At the r²SCAN+rVV10 level, potassium triselenide (Cmc21) (300 K) shows a cubic-to-harmonic force ratio in percent at classical thermal displacements of 27, a percentage contribution of four-phonon processes to the scattering of heat-carrying phonons of 9 and a wave-like tunneling share of κ_L in percent of 14.
At the r2SCAN meta-GGA level, Ca3P4 (Fdd2) (300 K) shows a cubic-to-harmonic force ratio in percent at classical thermal displacements of 20, a percentage contribution of four-phonon processes to the scattering of heat-carrying phonons of 5 and a wave-like tunneling share of κ_L in percent of 7.